- rhombohedral GeSc$_2$Se$_2$Te$_2$ (space group R$\bar{3}$m): SevenNet-l3i5 (machine-learned potential) heat of formation -0.62 eV atom⁻¹
- Sn2HfGeN4 (space group Cm): LDA+SOC (remark: doubtful: it includes the strain energy of another functional's geometry) heat of formation -0.59 eV atom⁻¹